First-principles data

crystal  space group  case  functional  average volume per atom [Å3/atom]
Al2CS  P-4m2  at 4.5 GPa  r2SCAN  14.7